Computed values

[DFT (PBEsol)] tetragonal Ca2RuSnO6 (P4/mmm, no. 123), same cell size and shape as Pb2RuSnO6 (remark: doubtful): spin polarization near the Fermi level = -35.48 %, maximum local spin moment = 1.330 μ_B